Calculations on Zn at the Ir(111)/TiN(111) coincidence interface with Ti-terminated TiN (one solute per 1.02 nm² of interface, lattice-matched at 16:13 surface cells with a 13.9° twist, mismatch strain of 0.8% and 0.8% taken up by TiN) with RPBE (remark: not checked against measurements; an idealized interface, with no sites tried inside the TiN) yield a solute segregation energy to the lowest-energy site from a substitutional site in bulk Ir (negative if bound) of -0.19 eV.
Calculations on indium at the Σ5 (310)[001] symmetric tilt grain boundary in fcc iridium (solute swapped for an Ir atom 0.6 Å from the plane of the boundary, one per 0.94 nm² of boundary area) with r2SCAN meta-GGA (remark: this method missed its lab check) yield an energy of the segregated solute minus that of the solute on a substitutional site in bulk Ir of -0.51 eV.
Calculations on silver at the coherent heterophase boundary joining the (111) plane of iridium to the (0001) plane of ruthenium (A = 0.77 nm² per solute, coincidence lattice of 1:1 surface meshes, azimuthal rotation 0°, Ru strained by 0.5% and 0.5%) with r2SCAN meta-GGA (remark: not checked against measurements; an idealized interface, with no sites tried inside the Ru) yield a solute segregation energy to the lowest-energy site from a substitutional site in bulk Ir (negative if bound) of -0.11 eV.